CdIn2SnAs4 [I-42m] | GGA-PBEsol | formation energy from the elements -0.14 eV per atom